Crystal & Symmetry & Case & Method & Remark & Result \\
\hline
Ra2CaWO6 & Fm-3m, No. 225 & - & MS0 & doubtful & direction-averaged hole mass mh (harmonic mean) 2.366 mₑ \\
Pt5S4Se3Te3 & P1, No. 1 & V_Se⁰ (site 1 of 3), 30-atom cell, μi = μi(pure element) & rVV10 & - & defect formation enthalpy ΔHf 1.43 eV \\
Mn2HfSnO6 & R3, No. 146 & In_Mn (6-fold site), 1 out of 8 & rev-vdW-DF2+U & doubtful: the moment doesn't fit the electron count, so bands are partly filled on this k-mesh & theoretical largest energy gap near the Fermi level 2.042 eV; theoretical energy gap between occupied and unoccupied states 0.000 eV \\
HfTi2Al2 & P4/mbm, No. 127 & (100) facet, film 3.7 angstroms in thickness & MACE-MPA-0 (machine-learned potential) & - & surface energy 1.86 J m⁻² \\